Calculated properties

compound  symmetry  system  theory  remark  result
MgIn2N2  R-3m  -  DFT (r2SCAN)  -  specific heat capacity at constant volume c_V (T = 298 K) 0.368 J/(g K)
BaLa2FeN4  Cmcm  -  DFT (r2SCAN)  has imaginary modes  softest phonon mode frequency (negative if unstable) -58 cm^-1
Rh2TeO6  P4_2/mnm  negative charge carriers (e⁻)  r²SCAN + spin-orbit coupling  The undoped crystal's own electrons and holes change the coefficient by 10 μV/K or more up to 10²⁰ per cm³ at 300 K, up to 10²⁰ at 600 K and up to 10²¹ at 900 K, and the second set's often at heavier doping and lower temperature too. Those values hang on the gap, and on giving electrons and holes the same relaxation time. r2SCAN usually makes a gap too narrow. HSE06 gives these bands a gap of 1.51 eV  maximum PF/τ at room temperature 18 ×10¹⁰ W/(m K² s); maximum PF/τ at 600 K 39 ×10¹⁰ W/(m K² s); maximum PF/τ at 900 K 53 ×10¹⁰ W/(m K² s)
BaGe2P2  P4_2mc  -  DFT (r2SCAN)  -  max. thickness-shear k² 0.1 %; thin-film piezo coefficient e31f (max.) 0.07 C/m2; maximum harvesting FOM (e_31,f)²/(ε_0ε_r) 0 GPa
SrCa2V2O8  R-3  -  DFT (r2SCAN)  -  electronic contribution to the dielectric constant 3.67; lattice contribution to the static dielectric constant 12.3; optical refractive index 1.92; optical anisotropy Δn 0.000; normal-incidence reflectivity from ε_∞ 0.099; electronic polarisability 19.1 Å³ per formula unit
Cd2OS  I-42d  electrons  HSE06 + spin-orbit coupling  -  thermopower S with 1e+18 carriers/cm³ at 600 K -348 uV/K; thermopower S with 1e+19 carriers/cm³ at 600 K -166 uV/K; thermopower S with 1e+20 carriers/cm³ at 600 K -52 uV/K
BaSr2Y6O12  P-6  -  DFT (r2SCAN)  -  position of the strongest Raman peak 152 cm^-1; area percentage of the strongest Raman peak 21; scattering efficiency of the strongest Raman line 55 ×10⁻⁹ per cm per sr; total Raman scattering efficiency 260 ×10⁻⁹ per cm per sr; ⟨ε_∞⟩ 3.91
Cu4HfS4  I-42m  T = 300 K  DFT (r2SCAN)  -  median mean free path Λ of thermal energy carriers 36 nm; median v_g of heat-carrying phonons 2.3 km/s; κ-weighted median phonon relaxation time 10 ps